Computed values

Formula; Symmetry; System; Method; Remark; Result
Cu10InSn; #12; under biaxial strain of -2.4% in the (010) plane; r²SCAN; -; "maximum distance from Sn to its first-shell neighbors 2.738 Å; strain along the (010) plane normal 2.976 %"
CNTi2; #59; -; GGA-PBEsol; -; "EPC constant λ 0.384; electron mean free path at 300 K 8.163 nm"
BaO3W; #221; -; HSE; without LO-TO splitting; maximum zone-center phonon frequency (no LO-TO splitting) 579 1/cm
BiCa; #194; -; GGA-PBEsol; -; "a-axis lattice constant 4.868 Å; lattice constant c 6.571 Å; ρ 6.133 g/cm³; mean nearest-neighbour distance 3.256 Å; average distance between Ca and its 6 nearest neighbours 3.256 Å"